C2H8Br3CuNO in P-1, #2, (011) surface plane, outermost layer 2 H, subsurface 2 H and C by r²SCAN+rVV10 → tensile surface stress averaged over directions 0.2 N/m
Sc2Pt in Pnma, (100) surface, ending in Sc over Sc and Pt by r²SCAN → tensile surface stress averaged over directions 2.3 N/m